First-principles data

1. the reaction Ta(CH3O)(NH)* → Ta(NH)* + CH3O* on N-terminated ε-TaN(10-11): RPBE//rev-vdW-DF2 (remark: this method puts whole depositions too far uphill) ΔE_rxn (species adsorbed separately) 0.69 eV
2. formation of CH3CH(CH3)CH3* and TaI4* from Ta(CH3CH(CH2)CH3)I4* and H* on the Al termination of Al3Ta(110): r2SCAN+rVV10//rev-vdW-DF2 (remark: this method puts whole depositions too far uphill) ΔE_rxn (species adsorbed separately) -1.77 eV
3. bare (110) face of tungsten, reaction [C2H5O]* + MoCl5 → Cl* + [C2H5O]MoCl4* at a full inhibitor layer of ethanol (bound by EtOH → C2H5O* + ½ H2; 6.7 per nm²), less one molecule per cell,, 1.48 nm² cell: rev-vdW-DF2//r2SCAN+rVV10 (remark: not checked against measurements; the reference layer relaxed to a lower form) ΔE, separated reactants → adsorbed products -2.99 eV
4. the reaction Mo((CH3)3CN)2* → Mo((CH3)3CN)* + (CH3)3CN* on Si-terminated hexagonal MoSi2(10-11): optB88-vdW//rev-vdW-DF2 (remark: this method puts whole depositions too far uphill) ΔE_rxn (species adsorbed separately) -0.44 eV